DFT results

* Ti4AlSb, (110) film, about 10 Å thick (on the ordered crystal's own axes), with Sc for the outermost Ti: GGA-PBEsol electronic DOS in a window of about ±0.2 eV centered on the Fermi energy 1.063 states/eV per atom, electron spin polarization in an energy window around E_F 11.07 %, largest local magnetic moment (spin contribution) 0.070 μB
* ZrSe2I2, Hf_Zr in a sheet, with 16.7% hafnium: HSE (remark: doubtful) change in the in-plane area per atom -0.140 %